Simulation summary

With PET-MAD-S 1.6+D3(BJ) (machine-learned potential), we obtain for ordered MgSn₀.₅Si₀.₅N₂ in P222₁, #17 a Voigt–Reuss–Hill shear modulus of 84.96 GPa, an aggregate Young's modulus Y (VRH) of 215.2 GPa and a ν (Hill average) of 0.267. With MACE-MPA-0 (machine-learned potential), we obtain for the (101) face of rutile VO₂ (7.2 Å thick film) an E_surf of 0.94 J/m2. With DFT (PBEsol), we obtain for the (110) face of intermetallic Ta₈Ir in I4/mmm, #139 (6.8 Å thick film) a density of states within about 0.2 eV of the Fermi energy of 0.936 states/eV per atom. Calculations on the (110) face of intermetallic MgPtCuIn in F4̄3m, #216 (9.0 Å thick film) with DFT (r2SCAN) (remark: doubtful) yield a work function φ of 4.13 eV.